DFT results

Crystal	Functional	Ramsey time T2* [µs]
NV⁻ in 3C-SiC, 3.6% ¹³C and 0.5% ²⁹Si	r2SCAN hyperfine tensors in a cluster-correlation expansion (single nuclei)	0.845
NV⁻ in 3C-SiC with back Sn+Sn+Sn at (−2, −2, −2)% strain, 3.9% ¹³C and 0.5% ²⁹Si	r2SCAN hyperfine tensors in a cluster-correlation expansion (single nuclei)	0.794